Computed values

| compound | symmetry | functional | volume per atom [Å3/atom] |
|---|---|---|---|
| Ru2NiAl2 | No. 107 | HSE06 | 12.7 |
| Hf2NiGa3 | No. 166 | r2SCAN | 15.7 |